Crystal & Symmetry & Case & Theory & Remark & Result & lab value \\
\hline
ZrNbO$_{4}$ (001) surface & C2/m & 19.2 Å slab & r2SCAN+D3(BJ) & doubtful: a missing or small moment may come from starting with too little spin, or none & work function φ 2.4 eV & - \\
rock salt NpAs & - & - & DFT-PBEsol & - & lattice parameter a 5.719 Å; D$_{calc}$ 11.08 g/cm³; average nearest-neighbor distance ⟨d$_{NN}$⟩ 2.859 Å; minimum interatomic distance 2.859 Å & a = 5.839 Å (NaCl type) \\
Ba$_{4}$SnP (101) surface & P4/mmm & 13.7 Å slab & DFT-r2SCAN & - & average nearest-neighbor distance ⟨d$_{NN}$⟩ 3.402 Å; slab thickness between the outermost nuclei 11.89 Å; minimum interatomic distance 3.337 Å & - \\
Ag$_{4}$Al$_{3}$ (11-20) surface & R-3m & 5.8 Å slab & SCAN+rVV10 & doubtful & density of states within about 0.2 eV of the Fermi energy 0.283 states/eV per atom & - \\
PtNi$_{3}$O$_{6}$ & R3 & - & DFT-PBEsol & - & maximum spin magnetic moment on a single atom 1.258 μB & - \\
vacancy-ordered double perovskite Rb$_{2}$PdBr$_{6}$ (110) surface & - & 3.6 Å slab & DFT-HSE06 & - & electron affinity (EA) 4.9 eV & - \\
CuBC4N4 & P-43m & Re substituting for Cu, 1 in 4 & DFT (LDA) & doubtful: it includes the strain energy of another functional's geometry & substitution energy E$_{sub}$ 3.2 eV & - \\
GeSbTe$_{3}$ & - & S incorporated on the Te sublattice (next to 1 Ge and 2 Sb) in a sheet, dopant: S, 8.33% & DFT-PBEsol & doubtful & work function φ 5.0 eV & - \\
Zr4InC2S & P-6m2 & neutral Zr vacancy (site 1 of 2), 32-atom cell & MGGAC & - & density of states within about 0.4 eV of the Fermi energy 0.301 states/eV per atom & - \\
Ba$_{3}$OS$_{2}$ & P-3m1 & neutral S self-interstitial, 24-atom simulation cell, with respect to the elemental phases & AM05 & - & formation energy E$_{f}$ 0.2 eV & - \\
TiAuAl & F-43m & Zr incorporated on the Ti sublattice, 1 in every 8 substituted & DFT-r2SCAN & - & substitution energy E$_{sub}$ -0.3 eV & - \\
La$_{6}$GeSe$_{5}$ & C2/m & S incorporated on the Se sublattice (site 3 of 3), 1 in every 15 substituted & DFT-r2SCAN & - & density of states within about 0.4 eV of the Fermi energy 0.492 states/eV per atom & - \\
Mg4LaY & F-43m & Hf substituting for Y, 1 in 8 & DFT-r2SCAN & - & lattice parameter a 8.633 Å; ⟨d⟩ from the doped site to its 16 NNs 3.565 Å; per-atom volume change ΔV/V$_{0}$ -1.262 % & - \\
PdNiIn$_{2}$Bi (11-20) surface & P3m1 & 4.5 Å slab & HSE03 & - & calculated band gap E$_{g}$ 0.0 eV & - \\
ScNb2Si2 & P4/mbm & (100) surface, 17.1 Å film & DFT (LDA) & - & work function φ 4.2 eV & - \\
ScAgCuIn (110) surface & F-43m & 13.8 Å slab & DFT-HSE06 & doubtful: it includes the strain energy of another functional's geometry & surface energy 1.3 J/m^2 & - \\